crystal  symmetry  case  functional  remark  result
diamond cubic Si  Fd-3m  Pt on Si's site next to interstitial F, net spin 0 μB at charge +1 and 1 μB at charge 0, in a metastable form at charge 0  HISS  it has rearranged away from the named sites; such values missed their lab check  emission linewidth at 0 K for electron capture by the +1 charge state 0.08 eV; free-to-bound emission linewidth at 0 K (hole capture in charge state 0) 0.09 eV
m-hafnium oxide  -  V$_{\mathrm{O}}$-W$_{\mathrm{Hf}}$, on the O site with 3 Hf neighbours at a mean 2.08 Å, net spin 1 μB at charge +3 and 2 μB at charge +2  HISS  the spin is unsure; the pair isn't bound at some charges; such values missed their lab check  emission linewidth at 0 K for electron capture by the +3 charge state 0.56 eV
gallium arsenide  -  point defect Bi$_{\mathrm{Ga}}$, net spin 0 μB at charge +2 and 1 μB at charge +1  HISS  such values missed their lab check  emission linewidth at 0 K for electron capture by the +2 charge state 0.14 eV; free-to-bound emission linewidth at 0 K (hole capture in charge state +1) 0.13 eV
antiferrodistortive strontium titanate  -  point defect Ag$_{\mathrm{Ti}}$, net spin 2 μB at charge -1 and 1 μB at charge -2  HISS  depends on the cell's size; may include a distortion of the host itself; such values missed their lab check  emission linewidth at 0 K for electron capture by the -1 charge state 0.49 eV; free-to-bound emission linewidth at 0 K (hole capture in charge state -2) 0.49 eV
gallium phosphide  -  point defect Sb$_{\mathrm{Ga}}$, net spin 0 μB at charge +2 and 1 μB at charge +1  hybrid DFT (HSE06)  such values missed their lab check  emission linewidth at 0 K for electron capture by the +2 charge state 0.20 eV; free-to-bound emission linewidth at 0 K (hole capture in charge state +1) 0.20 eV
rutile titanium dioxide  -  point defect Ir$_{\mathrm{Ti}}$, net spin 1 μB at charge 0 and 0 μB at charge -1  HISS  depends on the cell's size; the host also self-traps holes; such values missed their lab check  free-to-bound emission linewidth at 0 K (hole capture in charge state -1) 0.54 eV
sapphire (alumina)  -  point defect Tc$_{\mathrm{Al}}$, net spin 1 μB at charge -1 and 0 μB at charge -2  DFT (r2SCAN)  a lower electronic state was found; such values missed their lab check  free-to-bound emission linewidth at 0 K (hole capture in charge state -2) 0.71 eV
β-Ga2O3  C2/m  Sb on Ga's site, on the Ga site with 6 O neighbours at a mean 2.00 Å, net spin 0 μB at charge +2 and 1 μB at charge +1  DD-r2SCAN  one charge is never the lowest (negative U); the host also self-traps holes; such values missed their lab check  free-to-bound emission linewidth at 0 K (hole capture in charge state +1) 0.70 eV
h-BN  P63/mmc  vacancy of N, net spin 1 μB at charge 0 and 0 μB at charge -1  DFT (r2SCAN)  such values missed their lab check  free-to-bound emission linewidth at 0 K (hole capture in charge state -1) 0.53 eV
monoclinic zirconia  P2$_{1}$/c, No. 14  point defect Tc$_{\mathrm{Zr}}$, net spin 0 μB at charge +3 and 1 μB at charge +2  DFT (r2SCAN)  such values missed their lab check  emission linewidth at 0 K for electron capture by the +3 charge state 0.50 eV
HfZrO4  Pc  N on O's site, on the O site with 2 Hf + 1 Zr neighbours at a mean 2.11 Å, net spin 1 μB at charge +2 and 0 μB at charge +1, in a metastable form at charge +2  hybrid DFT (HSE06)  such values missed their lab check  emission linewidth at 0 K for electron capture by the +2 charge state 0.56 eV
rutile germanium dioxide  P4$_{2}$/mnm, No. 136  point defect Mo$_{\mathrm{Ge}}$, net spin 2 μB at charge 0 and 3 μB at charge -1  DD-r2SCAN  such values missed their lab check  free-to-bound emission linewidth at 0 K (hole capture in charge state -1) 0.65 eV